When orthorhombic Lu2 O7 Ti1 Zr1 (Imma) is calculated with r²SCAN, the electron effective mass is 0.83 m0.
We ran MS0 on a free-standing 2D crystal of trigonal Hf1 Mo2 O8 (P-3m1) (2 layers) and found that its electron effective mass is 0.68 m0.
When monoclinic ordered In0.2Al0.6Ga0.2Sb (Cm) is calculated with MGGAC (remark: doubtful), the electron effective mass is 0.29 m0.
When RbHgTlCl6 (P312) is calculated with r²SCAN, the electron effective mass is 0.89 m0.
We ran r²SCAN on Zr2Pd2InSb (I-42d) (remark: doubtful) and found that its electron effective mass is 0.56 m0.
When rhombohedral Cd1 I2 (R-3m) is calculated with r2SCAN+D3(BJ)-ATM, the electron effective mass is 0.60 m0.
We ran HSE06+D3(BJ) on a free-standing 2D crystal of monoclinic ordered SnS1.6Se0.4 (C2/m) (1 layer) (remark: doubtful) and found that its electron effective mass is 0.41 m0.
When monoclinic Al1 Sb1 Te3 (P21/m) is calculated with HSE12s (remark: doubtful: the gap is so narrow that the bands may be inverted), the electron effective mass is 0.21 m0.
We ran LDA on trigonal Cl6 Cs2 Sn1 (P-3m1) and found that its electron effective mass is 0.73 m0.
When orthorhombic In1 La1 Po2 (Amm2) is calculated with r²SCAN (remark: doubtful: the gap is so narrow that the bands may be inverted), the electron effective mass is 0.13 m0.
We ran r²SCAN on orthorhombic Ba2 Sn1 Sr1 Te4 (Amm2) and found that its electron effective mass is 0.61 m0.
When rhombohedral Ge1 Hf1 O3 (R3m) is calculated with GGA-PBEsol, the electron effective mass is 0.63 m0.
When Cs3RbGe2Cl6Br2 (Amm2) is calculated with LDA, the electron effective mass is 0.27 m0.
We ran HSE on trigonal Ac1 Bi2 K1 Li2 (P-3m1) and found that its electron effective mass is 0.59 m0.
We ran rVV10 on a free-standing 2D crystal of orthorhombic F1 Ga1 S1 (Pnnm) (1 layer) and found that its electron effective mass is 0.34 m0.
When orthorhombic Ag1 Al2 Cu1 Se4 (Amm2) is calculated with PBEsol+D3(BJ), the electron effective mass is 0.12 m0.
We ran GGA-PBEsol on triclinic ordered Cs0.75Rb0.25Se3 (P1) and found that its electron effective mass is 0.87 m0.
When Al5As2Sb3 (R3m) is calculated with r²SCAN, the electron effective mass is 0.19 m0.
When Ge5C3 (I-42m) is calculated with TASK, the electron effective mass is 0.15 m0.
When CdGa2SnO6 (C2/c) is calculated with LDA, the electron effective mass is 0.23 m0.
When Cu2HgSiS2Se2 (Fmm2) is calculated with r²SCAN, the electron effective mass is 0.14 m0.
When Bi4Sb2Se4S2Te3 (P-1) is calculated with rev-vdW-DF2, the electron effective mass is 0.13 m0.
We ran SCAN on monoclinic ordered CsK0.5Rb0.5TeSe2 (Cm) and found that its electron effective mass is 0.53 m0.
When rhombohedral Lu1 Po2 Tl1 (R-3m) is calculated with HSE, the electron effective mass is 0.36 m0.